DFT results

When a Si atom (bonded to 1 H at 1.50 Å, 3 O at 1.73 to 1.76 Å and 1 N at 1.82 Å; bonded to the added H; 3.1 Å into the amorphous Si4O5N2 from the interface) at interstitial H (charge -1; 4.2 Å into the amorphous Si4O5N2 from the interface) in a stack of Si₄O₅N₂ film on the Si(001) substrate is calculated with HSE06 ΔSCF (remark: atoms' shifts narrowly missed their lab check; one small model of the interface; the frozen core made Si's shifts 12% too large in test molecules; includes this model's interface dipole), the silicon 2p core-electron binding energy relative to its average inside the Si with the defect absent is 2.28 eV.
When Se on O's site in InGaZnO4 (P2/m) (with its cations ordered, on the O site with 2 Ga + 2 Zn neighbours at a mean 2.03 Å, net spin 1 μB at charge +1 and 0 μB at charge 0, in a metastable form at charge 0) is calculated with r²SCAN (remark: one charge is never the lowest (negative U)), the ΔQ in the one-dimensional configuration coordinate diagram (+1/0) is 2.10 amu^½ Å and the maximum ionic displacement between the +1 and 0 charge states is 0.16 Å.
When the activated complex through which NbF₅ and SiH₂Cl₂ exchange ligands in the gas phase to form NbClF₄ and SiH₂ClF (along the singlet reaction coordinate) is calculated with ωB97X-D3(BJ), the magnitude of ν_imag is 182 cm^-1 and the net Hirshfeld charge on the first reactant moiety is 0.00 e.
When GaCl₃ on Ru(0001) precovered with 0.25 ML O in hcp sites, (2×2) cell (coverage 0.99 per nm², reacted: split into GaCl (on Ru) and 2 × Cl (on Ru), 2 Ga-Cl bonds opened) is calculated with rev-vdW-DF2 (remark: not checked against measurements; counts from the monomer, though the vapour can be largely dimers; other products may be lower), the reactive adsorption energy relative to the gas-phase molecule (negative = exothermic) is -2.56 eV.